Calculated properties

DFT (PBEsol) gives Al3C2Ga5O8 (space group P1, no. 1) a me* of 0.33 m0.
BLYP gives SrHfP2O8 (space group P-3) a me* of 0.76 m0.
DFT (PBEsol) gives O3SbY (space group R3m, no. 160) a me* of 0.68 m0.
rVV10 predicts that Cu2CrS4 (space group P-42m) (remark: doubtful: the gap is so narrow that the bands may be inverted) has a me* of 2.18 m0.
optB88-vdW gives Au2C4KRb (space group P-4m2, no. 115) a me* of 0.30 m0.
r2SCAN meta-GGA predicts that In2N5Sc3 (space group I4/mmm, no. 139) has a me* of 0.34 m0.
r2SCAN meta-GGA gives BaLi2Na2P2 (space group R-3m, no. 166) a me* of 0.42 m0.
vdW-DF2 gives AtBr3Hf4N4 (space group Fmm2, no. 42) a me* of 0.53 m0.
r2SCAN meta-GGA predicts that BaO6PdTe2 (space group C2/c, no. 15) (remark: doubtful) has a me* of 3.82 m0.
r2SCAN+D3(BJ) predicts that SbPO4 (antimony orthophosphate) (space group Cmcm, no. 63) (remark: doubtful) has a me* of 0.70 m0.
DFT-LDA gives In2AlGa3P6 (space group P1) a me* of 0.10 m0.
r2SCAN+rVV10 predicts that Pb3Se5TeZn3 (space group P3m1, no. 156) has a me* of 0.82 m0.
BEEF-vdW predicts that As3B2K6P (space group P1, no. 1) has a me* of 0.52 m0.
r2SCAN meta-GGA predicts that HgMgTe2 (space group P3m1, no. 156) has a me* of 0.07 m0.
r2SCAN+rVV10 gives AgCl6NaPt (space group P312, no. 149) (remark: doubtful) a me* of 1.61 m0.
r2SCAN meta-GGA predicts that KPbSb (space group P63mc, no. 186) (remark: doubtful) has a me* of 0.25 m0.
r2SCAN meta-GGA gives Pb3SrTe4 (space group Cmmm, no. 65) (remark: doubtful) a me* of 0.16 m0.
r2SCAN+D3(BJ)-ATM predicts that MgO6P3Rb (space group R3, no. 146) (remark: doubtful) has a me* of 1.30 m0.
r2SCAN meta-GGA predicts that CsNO2 (caesium nitrite) (space group Cm, no. 8) (remark: doubtful) has a me* of 5.76 m0.
DFT (PBEsol) gives Br2CaN2Sr3 (space group Pm, no. 6) (remark: doubtful) a me* of 0.55 m0.
r2SCAN meta-GGA predicts that Cl3CsIKPd (space group Pm, no. 6) (remark: doubtful) has a me* of 0.99 m0.
rVV10 predicts that AlCl6Y (space group C2, no. 5) (remark: doubtful) has a me* of 1.01 m0.
TPSS predicts that BrCl3CsOTa (space group P1, no. 1) (remark: doubtful) has a me* of 2.59 m0.
r2SCAN meta-GGA gives O3SbSc (space group R3m, no. 160) a me* of 0.61 m0.